Crystal  Symmetry  Case  Functional  Result
4H-SiC  -  P-vacancy pair (P_Si–V_C), 4H polytype, charge +2, spin 1/2, on the quasi-cubic site of C and the quasi-cubic site of Si, about C3v symmetry, nucleus: P with 3 C at 1.81 Å, part of the defect and with the most spin  r²SCAN on HSE06 geometries  atomic spin population (Voronoi partitioning) 0.350 electrons
diamond cubic Si  Fd-3m, no. 227  Al-Ni pair (Al_Si–Niᵢ), charge 0, spin 1/2, about Cs symmetry, nucleus: Si with 4 Si at 2.34 to 2.36 Å, 4.48 Å from the atom with the most spin, mean of 2 alike  DFT-HSE06  atomic spin population (Voronoi partitioning) 0.016 electrons; s-orbital spin population in the atom's PAW sphere 0.001 electrons; p-projected spin magnetization within the atom's PAW sphere 0.004 electrons; integrated d spin density inside the atomic PAW sphere 0.002 electrons